Computed values

crystal & system & theory & remark & binding energy of F relative to a free F atom (positive if bound), Fermi level at the VBM of amorphous InGaZnO4 [eV] & E_b(F) at E_F = midgap of a-InGaZnO4 (vs. free F atom, E_b > 0 means bound) [eV] & detachment energy of fluorine as a free atom when the Fermi level lies at the conduction band edge of amorphous InGaZnO4 [eV] \\
\hline
an O vacancy with added F near the interface of amorphous Al2O3 on amorphous InGaZnO4 & 1.2 Å into the amorphous Al2O3 from interface 1 & HISS & one site in one model; includes a wider rearrangement of the stack; a lower structure may be missing; not checked against measurements & 1.52 & 3.30 & 5.07 \\